formula, case, theory, remark, result
wurtzite GaN with Sc on 8.33% of the cation sites, "(0001) film at +2% biaxial strain, one quasi-random Ga44Sc4N48 cell, uniform polarization reversal through the layered hexagonal structure", HSE06 on r2SCAN+rVV10 geometries, -, calculated E_gap (at the transition state) 3.0 eV
"yttrium and tantalum co-doped Hf0.5Zr0.5O2, monoclinic P21/c polymorph, 12.5% and 12.5% of cation sites respectively", "stress-free, one quasi-random Hf12Zr12Y4Ta4O64 cell", HSE06 on r2SCAN+rVV10 geometries, not checked against measurements, calculated E_gap (counting any defect levels) 5.0 eV
Ti-doped polar orthorhombic Hf0.5Zr0.5O2 (Pca2₁) with Ti on 6.25% of cation sites, "(111) film at +3% biaxial strain, one quasi-random Hf15Zr15Ti2O64 cell, uniform polarization reversal with the polar and spacer layers swapping roles", HSE06 on r2SCAN+rVV10 geometries, another path to the same state is lower, calculated E_gap (at the transition state) 5.1 eV
"vacancy-compensated Nd-doped Hf0.5Zr0.5O2 (monoclinic, P21/c) with 12.5% Nd on cation sites and 3.12% vacancies on O sites", "stress-free, one quasi-random Hf14Zr14Nd4O62 cell", DFT (LDA), not checked against measurements; 4f levels left out, calculated E_gap (counting any defect levels) 3.6 eV
polar orthorhombic (Pca21) ZrO2 with Ba on 3.12% of the cation sites and compensating vacancies on 1.56% of the O sites, "(001) film at +1% biaxial strain, one quasi-random Zr31BaO63 cell, lowest unconstrained path found for polarization reversal in 32 formula units", HSE06 on r2SCAN+rVV10 geometries, -, calculated E_gap (at the transition state) 5.1 eV
layered hexagonal (held flat) GaN with In on 33.3% of the cation sites, "clamped to the wurtzite phase's (0001) plane at -1% biaxial strain, one quasi-random Ga32In16N48 cell", DFT (LDA), the same calculation in HSE06 missed its lab check, calculated E_gap (counting any defect levels) 1.4 eV
SnSe2 (top)/HfSe2 (bottom) bilayer with antiparallel alignment and AbC BaC stacking, "sites lettered from the bottom, anions in capitals, strained to a common lattice", optB86b-vdW, not checked against measurements, calculated E_gap 0.5 eV
180° ferroelectric domain wall parallel to (100) in the polar orthorhombic (Pca2_1) phase of ZrO2, with the tetragonal pattern reversed and the polar layers in register, HSE06 on r2SCAN+rVV10 geometries, not checked against measurements, "calculated E_gap (of a single domain, on the supercell's k-mesh) 5.5 eV; calculated E_gap (with the walls, on the supercell's k-mesh) 5.3 eV; valence band edge relative to the single-domain value 0.15 eV; ΔE_CBM (vs. single domain) -0.09 eV"
wurtzite AlN with Ca on 16.7% of the cation sites and V on 8.33% of the cation sites, "stress-free, one quasi-random Al36Ca8V4N48 cell", DFT-PBEsol, the same calculation in HSE06 missed its lab check, calculated E_gap (counting any defect levels) 0.6 eV
Ce-doped polar orthorhombic HfO2 (Pca2₁) with Ce on 25% of cation sites, "stress-free, one quasi-random Hf24Ce8O64 cell", r2SCAN+rVV10, not checked against measurements, calculated E_gap (counting any defect levels) 2.2 eV
zinc-blende-type Al0.83Sc0.17N alloyed with Gd at a cation fraction of 8.33%, "stress-free, one quasi-random Al36Sc8Gd4N48 cell", HSE06 on r2SCAN+rVV10 geometries, this method missed its lab check; 4f levels left out, calculated E_gap (counting any defect levels) 4.0 eV
wurtzite-structure ZnO with 66.7% of its cation sites occupied by Mg, "stress-free, one quasi-random Mg32Zn16O48 cell, lowest unconstrained path found for polarization reversal in 48 formula units", HSE06 on r2SCAN+rVV10 geometries, -, calculated E_gap (at the transition state) 4.1 eV
rutile TiO2 supercell (8 formula units) with 1 Sn substituting for Ti, "(101) film clamped to the lattice of SnO2, space group P1", HSE06 on r2SCAN+rVV10 geometries, not checked against measurements; for one orientation of the dopants, calculated E_gap 3.7 eV
layered hexagonal (held flat) ZnO with Mg on 33.3% of the cation sites, "clamped to the wurtzite phase's (0001) plane at +1% biaxial strain, one quasi-random Zn32Mg16O48 cell", HSE06 on r2SCAN+rVV10 geometries, this method missed its lab check, calculated E_gap (counting any defect levels) 3.7 eV
t-phase HfO2 (P42/nmc) with 3.12% Ca (cation-site basis) and 1.56% compensating O vacancies (O-site basis), "clamped to the polar phase's (111) plane at -1% biaxial strain, in its own lowest orientation, one quasi-random Hf31CaO63 cell", HSE06 on r2SCAN+rVV10 geometries, "not checked against measurements; the tetragonal cell is distorted, and is tetragonal only on average", calculated E_gap (counting any defect levels) 5.9 eV
polar orthorhombic (Pca21) ZrO2 with Ca on 3.12% of the cation sites and compensating vacancies on 1.56% of the O sites, "(001) film at -3% biaxial strain, one quasi-random Zr31CaO63 cell, uniform polarization reversal through the tetragonal structure", HSE06 on r2SCAN+rVV10 geometries, -, calculated E_gap (at the transition state) 5.3 eV